Simulation summary

With HSE06 with spin-orbit coupling where it matters, averaged at 300 K, over all directions, we obtain for AgMg2GaS4 (I-42m) (carriers: holes) a mean hole mass in HSE06 of 2.77 mₑ.
With r2SCAN, we obtain for Hf(CN2)2 (Pbcn, No. 60) a Debye mean of the sound speeds of 2.39 km/s, a highest sound speed in any direction of 8.17 km/s, a lowest sound speed in any direction of 0.98 km/s, an acoustic impedance of a polycrystal of 17.9 MRayl and a least lattice thermal conductivity at 300 K by Cahill's model of 0.74 W/(m K).
With r2SCAN, we obtain for Zr2PTe (R3m, No. 160) a net moment of 0.0 μB/atom.
With r2SCAN, we obtain for Hf2Zr2C3 (C2/m, No. 12) a calculated band gap of 0.0 eV.